DFT results

V_O defect in amorphous InGaZnO4 generated with a cooling rate of 3 K/ps, 168-atom model no. 7; DD-PBE0 + transition-state theory with r2SCAN prefactors (remark: a learned potential made the glass; not checked against measurements); Arrhenius activation energy of the defect diffusivity (q = +2, 100–400 °C) 1.34 eV; log10 of the Arrhenius prefactor of the diffusivity in cm²/s for charge +2 between 100 and 400 °C -2.7